{"formula": "Ba2HgPSb", "sg": "P21/m, monoclinic", "xc": "hybrid DFT (HSE06)", "theoretical smallest direct gap [eV]": 0.844, "harmonic mean of the directional hole effective masses [m0]": 0.168}
{"formula": "ScSeS", "sg": "P21", "case": "(100) surface, 7.4 Å film", "xc": "r2SCAN+D3(BJ)-ATM", "remark": "doubtful: the cells may differ in a second way, such as a distortion that only some of them made, so their differences needn't come from the stated change", "electron affinity (EA) [eV]": 3.7}